| compound | system | theory | remark | r(O–O) [Å] | highest defect-mode frequency in the harmonic, fixed-host approximation [cm⁻¹] | mean Bader atomic charge Q_B of the specified O atoms [e] |
|---|---|---|---|---|---|---|
| O_i in low-density a-InGaZnO4 (ρ = 5.24 g/cm³) | charge 0, as a peroxide ion, with O bonded to Ga at 1.87 Å, Zn at 2.11 Å, and O bonded to Ga at 1.91 Å, In at 2.54 Å | DFT-r2SCAN | a learned potential made the glass | 1.475 | 904 | -0.70 |